| crystal | space group | system | theory | remark | result |
|---|---|---|---|---|---|
| bixbyite indium(III) oxide | - | S atom occupying an O lattice site, charge +3, spin 1/2, about C1 symmetry, nucleus: In with 4 O at 2.04 to 2.11 Å and 1 S at 2.51 Å, 2.51 Å from the atom with the most spin | DD-PBE0 on HSE06 geometries | this charge is never the stable one | quadrupole coupling eQVzz/h of ¹¹⁵In 498 MHz; net spin on the atom (in its Voronoi cell) 0.022 electrons |
| cyclic CH2CH2CH2CHCH adsorbed on the Ru(0001) surface | - | - | detailed balance with unit sticking on optB88-vdW//rev-vdW-DF2 | the same calculation in rev-vdW-DF2 missed its lab check on binding energies | log10 of the desorption rate constant in s⁻¹ (200 °C) 2.8; log10 of the desorption rate constant in s⁻¹ (300 °C) 5.4; log10 of the desorption rate constant in s⁻¹ (400 °C) 7.2 |
| one Ir atom adsorbed on Si(111) with each topmost Si atom capped by a single Cl | - | - | r2SCAN+rVV10 | the saddle lies beneath the surface; may depend on the cell and k-mesh | distance to the nearest Si atom (at the easiest hop's saddle) 2.29 Å; height above the clean surface's outermost atom (at the easiest hop's saddle) -3.21 Å; magnitude of its Hirshfeld spin moment (at the easiest hop's saddle) 0.10 μB |
| amorphous InGaZnO4 of low density (5.24 g/cm³) | - | In atom (bonded to 5 O; 3.09 Å from the defect) at interstitial H (charge +1; as a hydroxyl; nearest metals Zn at 2.4 Å, In at 2.6 Å, In at 2.9 Å, In at 3.1 Å and Ga at 3.2 Å) | DFT-r2SCAN | such values missed their lab check, which had only other elements; a learned potential made the glass | quadrupole coupling C_Q of ¹¹⁵In 229 MHz; field-gradient asymmetry η 0.77 |
| freestanding (100)-oriented antipolar Pbca HfO2 thin film with a thickness of 7 cation layers | - | indices in the a, b, c = 10.0, 5.2, 5.0 Å setting, adsorbate-free | one-shot HSE06 on r2SCAN+rVV10 orbitals and geometries | not checked against measurements; the k-mesh can miss a band edge | electron affinity (from the bulk band edge, face with the higher vacuum level) 2.53 eV; electron affinity (from the bulk band edge, face with the lower vacuum level) 2.31 eV |
| bare Mo(110) | - | surface Mo atom (bonded to 10 Mo, and to Mo and Cl of the adsorbate; level with the adsorbate-free surface's top heavy atom) beside intact adsorbed MoO2Cl2, coverage 0.89 per nm² | r2SCAN on r2SCAN+rVV10 geometries | partly dissociated, with a bond stretched by over 18%; at best metastable, as a reacted form is lower | Bader charge of Mo (ground state) 0.20 e; Bader charge of Mo (with the core hole, counting its charge) -0.26 e |
| α-cristobalite SiO2(101) with 4.9 single silanols per nm² | - | reaction O-Hf(NEtMe)3* + MeNH2 → O-Hf(NHMe)(NEtMe)2* + HNEtMe (co-reactant's ligand exchange; following O-H* + Hf(NEtMe)4 → O-Hf(NEtMe)3* + HNEtMe; the grafted Hf is bonded to one O and one OH of the surface), 1.63 nm² cell | RPBE//r2SCAN+rVV10 | not checked against measurements; includes a rearrangement after desorption; other bonds change too | desorption energy of the gaseous product -1.23 eV |
| reaction Ru(acac)3* → Ru(acac)2* + acac* on Al-terminated RuAl(100) | - | acac: acetylacetonate | RPBE//rev-vdW-DF2 | the path may rise further; only an estimate, as no saddle converged | activation barrier from the adsorbed reactant 0.76 eV; energy of the transition state relative to the gas-phase reactant -0.10 eV |
| monoclinic zirconium dioxide | P2_1/c | v_{Zr}-mediated Ta_{Zr} diffusion, path: the lowest for long-range travel along one line, charge -3 | DFT-HSE06 | a rival form or path lies close; not checked against measurements | migration volume (positive if pressure raises the barrier) -0.4 Å³; slope of the migration barrier with tensile biaxial strain in the (001) plane -46 meV/%; slope of the migration barrier with tensile strain under uniaxial stress along [100] -11 meV/% |
| 4H-silicon carbide | - | B atom occupying a C lattice site, 4H polytype, charge +1, spin 1, on the quasi-cubic site of C, about Cs symmetry, nucleus: Si with 4 C at 1.88 to 1.90 Å, 4.77 Å from the atom with the most spin, mean of 2 alike | DFT-HSE06 | the ground state is unsure; the isotropic part lacks core polarization | isotropic ²⁹Si hyperfine coupling a 5.87 MHz; axial ²⁹Si hyperfine coupling b (A∥ = a + 2b) -1.77 MHz |
| a-Si3N4 with 4.3 NH2/nm² and 4.3 NH/nm² | - | dicarbonyl(cyclopentadienyl)(ethyl)ruthenium adsorbed on a full inhibitor layer of acetic acid (bound by AcOH + NH2* → C2H3O2* + NH3; 4.3 per nm²), less one molecule per cell,, 1.16 nm² supercell | transition-state theory on rev-vdW-DF2//r2SCAN+rVV10 | not checked against measurements; one patch of a glass that a learned potential made; the slab has a lower form; with estimated vibrations | Arrhenius activation energy of molecular desorption (250 °C) 0.61 eV; log10 of the rate constant of molecular desorption in s⁻¹ (150 °C) 10.7; log10 of the rate constant of molecular desorption in s⁻¹ (250 °C) 12.1; log10 of the rate constant of molecular desorption in s⁻¹ (350 °C) 13.0 |
| SrHg2Sn2 | C2/m | r2SCAN structure, axes b < c < a | r2SCAN + Boltzmann transport with a constant mean free path | not checked against measurements | transverse orbital magnetoresistance Δρ/ρ (averaged over three axes, with field times mean free path at 100 T nm) 3.8 %; transverse orbital magnetoresistance Δρ/ρ (averaged over three axes, with field times mean free path at 1000 T nm) 97 %; longitudinal orbital magnetoresistance Δρ/ρ (averaged over three axes, with field times mean free path at 100 T nm) 1.8 %; longitudinal orbital magnetoresistance Δρ/ρ (averaged over three axes, with field times mean free path at 1000 T nm) 30 % |
| single V atom on free-standing graphene with a V4 pore formed by removing a C atom together with its three nearest neighbours, 6 rim atoms each capped by one H | - | - | HSE06+rVV10 on r2SCAN+rVV10 geometries | the same calculation in r2SCAN+rVV10 missed its lab check | binding energy (at its deepest site, against the free atom, positive if bound) 2.17 eV; energy relative to an adatom on the pristine sheet (at its deepest site) -1.41 eV |
| gold adatom on free-standing single-layer 1T-HfS2 | - | - | rev-vdW-DF2 | depends on the cell's size; not checked against measurements | formation energy when neutral (from fcc Au) 2.10 eV |
| the reaction TaCl5* + AlI2* → TaCl4* + AlClI2* on Al-terminated Al3Ta(110) | - | - | harmonic transition-state theory on rev-vdW-DF2 | this method missed its lab check on barriers | log10 of the forward rate constant in s⁻¹ (200 °C, per site at unit coverages) 11.3; log10 of the forward rate constant in s⁻¹ (300 °C, per site at unit coverages) 11.5; log10 of the forward rate constant in s⁻¹ (400 °C, per site at unit coverages) 11.6 |
| Si0.5Ge0.5(100) with Si–OH and Ge–H on every dimer, alternating sides along the dimer row | - | surface Si atom (bonded to O, Si and Ge, and to O of the adsorbate; 1.5 Å below the adsorbate-free surface's top heavy atom) beside reacted CO2 (inserted into a surface Ge-Si bond), coverage 0.82 × 10¹⁴ cm⁻² | PBEsol ΔSCF on r2SCAN+rVV10 geometries | one random arrangement of the alloy; other products may be lower | core-level Si 2p3/2 binding energy (from the vacuum level of the adsorbate-free surface, calibrated to one measured line) 105.36 eV; core-level Si 2p3/2 binding-energy shift (relative to the substrate's own line) 1.60 eV |
| hydroxylated rutile SnO2(110), with 4.7 terminal OH and 4.7 bridging OH per nm² | - | reaction O-Sn(NMe2)3* → O-SnH(NMe2)2* + MeN=CH2 (β-hydride elimination; following O-H* + Sn(NMe2)4 → O-Sn(NMe2)3* + HNMe2; the grafted Sn is bonded to one O and one OH of the surface), 1.29 nm² cell | rev-vdW-DF2//r2SCAN+rVV10 | not checked against measurements; sensitive to the slab's thickness | reaction energy (to the separated products, at the best site found) 1.08 eV |
| reaction Ir(cyclo[CCH2CH2CHCHCH2CH2CH])(EtCp)* → Ir(EtCp)* + cyclo[CCH2CH2CHCHCH2CH2CH]* on Ir(211) | - | - | RPBE//rev-vdW-DF2 | the barrier may be far too high, as the path may not begin at the reactant's lowest pose; only an estimate, as no saddle converged | activation barrier from the adsorbed reactant 1.44 eV |
| HfCl4 on the fluorinated (0001) surface of wurtzite ZnO, bridging F density 5.6 nm⁻² | - | associative (non-dissociative) adsorption at 0.92 nm⁻² | r2SCAN+rVV10 | not checked against measurements; the slab has an unscreened polarization field; a bond of the surface opens | adsorption energy (negative if bound) -2.99 eV |
| NO adlayer on the Si-terminated Mo3Si (110) facet | - | surface cell area 1.35 nm² | optB88-vdW//rev-vdW-DF2 | not checked against measurements; the surface itself rearranges | mean adsorption energy per adsorbate (negative if bound) (11.8 per nm²) -1.95 eV; mean adsorption energy per adsorbate (negative if bound) (13.3 per nm²) -1.75 eV; mean adsorption energy per adsorbate (negative if bound) (14.0 per nm²) -1.69 eV |
| gas-phase dissociative ionization e⁻ + PH2(SMe) → PH(SMe) + H⁺ + 2 e⁻ | - | - | r2SCAN-D4//ωB97X-D3(BJ) | not checked against measurements | thermochemical threshold energy at 0 K 16.58 eV |
| bare W(110) vs. amorphous Si3N4 (4.3 nm⁻² NH2, 4.3 nm⁻² NH) | - | initial uptake of (diisopropylamino)silane after the inhibitor aniline (100 Pa; a layer with a one-molecule gap in each cell wherever it stays), precursor pressure of 10 Pa | transition-state theory on r2SCAN+rVV10 (no better than guessing on published processes) | this method missed its lab check on sticking probabilities; first steps on ideal surfaces, not a film's selectivity; one patch of a glass that a learned potential made; the slab has a lower form; this approach missed its lab check on selectivity; uptake on Si3N4 may be too low; uptake on W(110) may be too high | log10 of the uptake rate on W(110) over that on Si3N4 (150 °C) 12.6; log10 of the uptake rate on W(110) over that on Si3N4 (250 °C) 11.4; log10 of the uptake rate on W(110) over that on Si3N4 (350 °C) 10.6 |
| MeSO3H adsorbed on TiN(111), with a full layer of NH in the places of the next N | - | associative (non-dissociative) adsorption at 1.08 nm⁻² | vdW-DF2 | not checked against measurements; an idealized termination; at best metastable, as a reacted form is lower in r2SCAN+rVV10 | adsorption energy (negative if bound) -0.53 eV |
| one F atom replacing one O atom in amorphous Ga-Zn oxide (Ga:Zn atomic ratio 1:5) | - | original O-site coordination: 1 Ga + 3 Zn at 1.82, 1.94, 2.07 and 2.11 Å, respectively | DD-PBE0 | a learned potential made the glass; not checked against measurements; one site in one model; the ion has left its site, so it's more like an interstitial near a neutral vacancy | transition level below conduction band (+1/-1) -0.12 eV |
| pair of neutral Kr and Tc atoms in vacuum | - | vs. E_cm, classical scattering on the repulsive part of V(r), lowest state found | scalar-relativistic MP2 | not checked against measurements; less sure, as one determinant describes the pair poorly | momentum-transfer cross section (at 100 eV) 4.76 Å²; momentum-transfer cross section (at 300 eV) 3.01 Å²; momentum-transfer cross section (at 1000 eV) 1.63 Å²; momentum-transfer cross section (at 3000 eV) 0.849 Å² |
| heavily selenium-doped β-Ga2O3 (C2/m) with dopants occupying 2.78% of the oxygen sites (1.6×10²¹ atoms/cm³) | - | periodic array of neutral dopants, site beside 3 Ga (1 of them tetrahedral), at the undoped r2SCAN lattice, site symmetry m | DFT-r2SCAN | not checked against measurements | mean nearest-neighbor distance of Se 2.315 Å; shortest nearest-neighbor distance of Se 2.259 Å; longest nearest-neighbor distance of Se 2.343 Å; displacement of Se from the lattice site 0.52 Å; mean nearest-neighbor distance of the replaced atom in the undoped host 1.909 Å |
| hexagonal tantalum mononitride (TaN) | P-6m2 | WC prototype, relaxed (0001)[1-100] shear at fixed hydrostatic pressure P = 8 GPa, stress and strain referenced to the unsheared crystal at P | DFT-r2SCAN | - | strain enthalpy (at 17.5% shear strain) 229.5 meV/atom; strain enthalpy (at 19.2% shear strain) 263.7 meV/atom; strain enthalpy (at 21% shear strain) 296.2 meV/atom |
| reaction of H3PO4 with Ga(OH)2(H2O)–PH2 (model compound for GaP) that cleaves the Ga–P linkage in aqueous solution | - | plus 3 explicit H2O, etchant conc. 1 M, route beginning with attachment of the incoming group to the metal | ωB97M-V/C-PCM//B3LYP-D4 | this method missed its lab check; includes the metal's uptake of water; the metal may hold too few waters | Gibbs energy of the reactant complex relative to the separated reactants (25 °C) -24.8 kJ/mol; Gibbs energy of the first transition state relative to the separated reactants (Ga-O forms, 25 °C) 3.4 kJ/mol; Gibbs energy of the first intermediate relative to the separated reactants (with the bond whole and a new group other than water on the metal, 25 °C) -49.7 kJ/mol; Gibbs energy of the second transition state relative to the separated reactants (2 H transfers, 25 °C) 35.1 kJ/mol; Gibbs energy of the second intermediate relative to the separated reactants (with the bond whole and a new group other than water on the metal, 25 °C) -26.5 kJ/mol; Gibbs energy of the product complex relative to the separated reactants (25 °C) -43.9 kJ/mol |
| bare tungsten(110) | - | reaction HfI4 → HfI3* + I*, 1.13 nm² supercell, gas pressure 10 Pa | transition-state theory on optB88-vdW//r2SCAN+rVV10 | r2SCAN+rVV10 missed its lab check on sticking probabilities | Arrhenius activation energy of the reaction from the adsorbed state (250 °C) 0.17 eV; log10 of the rate constant of the reaction from the adsorbed state in s⁻¹ (250 °C) 10.6; log10 of the forward rate per site in s⁻¹, ignoring the reverse reaction (250 °C) 3.9 |
| monoclinic HZO (HfZrO4) | Pc | complex formed by an Al atom occupying a Hf lattice site and a N atom occupying an O lattice site, ordered phase of the alloy, minimum-energy defect configuration at each q | DFT-HSE06 | the pair may not be bound; not checked against measurements | lowest principal value of the elastic dipole (positive if it expands the crystal) (charge -2, Fermi level at the valence band top) -4.6 eV; middle principal value of the elastic dipole (positive if it expands the crystal) (charge -2, Fermi level at the valence band top) -1.5 eV; highest principal value of the elastic dipole (positive if it expands the crystal) (charge -2, Fermi level at the valence band top) 8.0 eV |
| amorphous oxide of In and Zn in the atomic ratio 5:1 | - | O atom (neighbours Zn at 2.08 Å (which has 4 O), In at 2.09 Å (5 O), In at 2.17 Å (5 O), In at 2.37 Å (6 O)), quenched structure 1, no defects | HSE06 ΔSCF on r2SCAN geometries | not checked against measurements; a learned potential made the glass | core-level O 1s binding-energy shift (relative to its element's mean in the defect-free film) 0.50 eV |
| 5-layer stack of BN in Ab Bc Ab Ba Ab stacking | - | registry given bottom first, anions in caps | DFT (LDA) | not checked against measurements; the LDA lacks long-range dispersion | interlayer binding energy (per interface) 10.18 meV/Å² |